DFT results

Calculations on a Si atom (in a molecule with no bond to the surface; bonded to 3 O and C) of intact adsorbed Si(nPr)(OMe)3 on α-cristobalite SiO₂ (101) with a trimethylsiloxy grafting density of 2.4 nm⁻² and a surface OH density of 2.4 nm⁻² (coverage 0.61 per nm²) with r2SCAN+rVV10 (remark: one of several forms of this termination) yield a smallest bond length d(Si–O) of 1.62 Å, a longest Si-O bond distance of 1.65 Å, a Si–C bond length of 1.85 Å and a height h above the top non-H atom of the adsorbate-free slab of 0.3 Å.
Calculations on a Si atom (bonded to 3 O and C) of intact adsorbed Si(nPr)(OMe)3 on Ru(0001), with a quarter layer of O in hcp hollows (2×2) (coverage 0.57 per nm²) with r2SCAN+rVV10 yield a smallest bond length d(Si–O) of 1.62 Å, a longest Si-O bond distance of 1.67 Å, a Si–C bond length of 1.85 Å and a height h above the top non-H atom of the adsorbate-free slab of 2.2 Å.